Calculated properties

## HgTaS2 [P-6m2], gap: HSE06
an index that was given by hand results
remark: with an index that was given by hand
mask-induced best-focus difference between two pitches: 7.9 nm
absorber thickness for OD = 3 at λ = 193 nm: 66 nm
dense-line contrast of the mask: 95.9 %
film refractive index at 193 nm: 1.50
k_film(193 nm): 1.66

## Sr5Ca4MgTe10 [R-3m], gap: HSE06
Meep, on r2SCAN with the gap of HSE06 results
mask-induced best-focus difference between two pitches: 5.8 nm
dense-line contrast of the mask: 96.3 %

## CsRbMgCd2Te4 [Ima2], gap: HSE06
Meep, on r2SCAN+rVV10 with the gap of HSE06 results
mask-induced best-focus difference between two pitches: 6.7 nm
dense-line contrast of the mask: 95.4 %

## Pd7Ga2O10 [P2/m], gap: HSE06
Meep, on r2SCAN results
mask-induced best-focus difference between two pitches: 7.2 nm
dense-line contrast of the mask: 99.5 %